Computed values

At the r²SCAN level, LiMgBN2 in I-4m2 shows a lattice parameter a of 3.770 angstrom and a c-axis lattice parameter of 8.858 angstrom.
According to GGA-PBEsol, a Sr(Y) center in Y2MnGa8 in Cmmm, orthorhombic (1 out of 6) has a lattice parameter a of 5.952 angstrom, a lattice constant b of 5.961 angstrom, a c-axis lattice parameter of 11.15 angstrom, a ⟨dNN⟩ (dopant site, 12-fold coordination) of 3.021 angstrom and a volumetric strain based on volume per atom of 1.783 %.
According to r²SCAN, Ti2HfMoC4 in C2/m, monoclinic has a volume of 11 A^3/atom.
According to HSE, an Y(La) center in LaScGeO5 in C2/c, monoclinic (1 out of 4) has a computed largest eigenvalue gap in the neighborhood of the Fermi level of 5.659 eV and a computed energy gap between occupied and unoccupied states of 5.659 eV.
At the GGA-PBEsol level, the (001) surface plane of La2Au in Pnma, orthorhombic (thickness t = 4.7 Å) shows a surface energy per unit area of 0.8 J/m^2.
At the r²SCAN level, a Zn(Ga) center (site 1 of 5) in Ga5AlP3As3 in P3m1, trigonal (1 out of 15) shows a lattice parameter a of 3.925 angstrom, a c-axis lattice parameter of 19.30 angstrom, a ⟨dNN⟩ (dopant site, 4-fold coordination) of 2.415 angstrom and a volumetric strain based on volume per atom of -0.252 %.
According to GGA-PBEsol, the (11-20) surface plane of Hf4InGaN2 in P-6m2, hexagonal (thickness t = 6.4 Å) has a surface energy per unit area of 2.0 J/m^2.
According to HSE, a Cd(Mg) center in MgPtPdAu in Pmmm, orthorhombic (1 out of 8) has a ΔE_sub of 1.2 eV.